Mg8SeTe7 (space group Pmm2) was studied in HSE, where its maximum first-shell bond length around selenium equals 2.653 Å.
Within r²SCAN, Ge3Se4 (space group C2/m) (+0.8% biaxial strain in the (010) plane) is found to have a maximum first-shell bond length around selenium of 2.841 Å and a strain along the (010) plane normal of -0.504 %.
Within HSE, wurtzite-stannite MgCu2SiSe4 (+0.5% uniaxial deformation along [010]) is found to have a maximum first-shell bond length around selenium of 2.612 Å.
Within HSE, Pb4Cd2TeSSe4 (space group C2) (ε_biax = -1.6% in the (100) plane) is found to have a maximum first-shell bond length around selenium of 3.165 Å.
Within r²SCAN+rVV10, alpha-SnSe (space group Pnma) is found to have a maximum first-shell bond length around selenium of 2.775 Å.
Within HSE, Sr5N2Se2 (space group C2/m) (-1.5% biaxial strain in the (001) plane) is found to have a maximum first-shell bond length around selenium of 3.229 Å and a strain along the (001) plane normal of 1.099 %.
Within r²SCAN, Hf4TeSe3 (space group C2) (ε_biax = -1.6% in the (010) plane) is found to have a maximum first-shell bond length around selenium of 2.778 Å and a strain along the (010) plane normal of 1.473 %.
Within r²SCAN, Ti3Se5 (space group C2/c) (+3.6% uniaxial deformation along [010]) is found to have a maximum first-shell bond length around selenium of 2.660 Å and a mean transverse strain ε_trans of -0.842 %.
TaPt3Se8 (space group C2/m) (at 2 GPa) was studied in r²SCAN+D3(BJ), where its maximum first-shell bond length around selenium equals 2.598 Å and its volumetric change equals -5.396 %.
Within r²SCAN+rVV10, Pb2Sn6Se7S (space group Cm) (ε_biax = -1% in the (010) plane) is found to have a maximum first-shell bond length around selenium of 3.174 Å and a strain along the (010) plane normal of 0.643 %.